Q: What does ωB97M-V/SMD//B3LYP-D4 give for the oxidative attack of H₂O₂ on the Cd–Te bond of the Cd(OH)(H₂O)₂–TeH cluster model of CdTe in water (extra explicit H2O: 3, etchant: 1 mol/L, reaction type: multistep oxidation) (remark: this method missed its lab check; a structure keeps a stray imaginary mode; includes the metal's uptake of water; the metal may hold too few waters)?
A: The electronic energy of the seventh transition state relative to the separated reactants (Cd-O forms and Cd-Te breaks) is -220.0 kJ/mol and the electronic energy of the exit-channel complex relative to the separated-reactant asymptote is -240.4 kJ/mol.